First-principles data

Calculations on the (10-10) surface of silver telluride (Ag3Te) (P6_3/mmc, no. 194) (10.7 Å slab) with HSE06 hybrid DFT yield a valence band maximum below the vacuum level of 4.72 eV. Calculations on a Mg(In) center (6-fold site) in In7Sn3 intermetallic (P6_3mc, no. 186) (1 out of 28) with r2SCAN meta-GGA yield a substitution energy of -0.40 eV. Calculations on NbCrS5 (P21/m) with HSE06 hybrid DFT yield a calculated band-gap energy of 0.00 eV. With GAM, we obtain for a Co(Pd) center in V2Pd intermetallic (Fd-3m, no. 227) (1 out of 8) an electronic density of states near the Fermi level (within about 0.4 eV) of 1.060 states/eV per atom, a spin polarization around the Fermi energy of -1.26 % and a largest local magnetic moment (spin contribution) of 1.802 Bohr magnetons. With r2SCAN meta-GGA, we obtain for the (100) surface of MnFe7 intermetallic (Cmmm, no. 65) (6.9 Å slab) an electronic density of states near the Fermi level (within about 0.2 eV) of 0.662 states/eV per atom, a spin polarization around the Fermi energy of -52.89 % and a largest local magnetic moment (spin contribution) of 4.207 Bohr magnetons. Calculations on the (10-10) surface of hafnium copper telluride (Hf6CuTe2) (P-62m, no. 189) (19.5 Å slab) with r2SCAN meta-GGA yield a mean nearest-neighbor separation of 2.790 Å, a slab thickness d between the centres of the outermost atoms of 17.76 Å and a separation of the closest pair of atoms of 2.589 Å. Calculations on a Si(As) center in MgBaAsF (P4/nmm, no. 129) (1 out of 8) with HSE06 hybrid DFT yield a calculated largest gap near EF of 1.318 eV and a calculated HOMO-LUMO gap of 0.000 eV. With DFT-LDA, we obtain for the (11-20) surface of indium bismuth telluride (InBiTe2) (R-3m, no. 166) (9.0 Å slab) (remark: doubtful: it includes the strain energy of another functional's geometry) a surface energy per unit area of 0.41 J m⁻².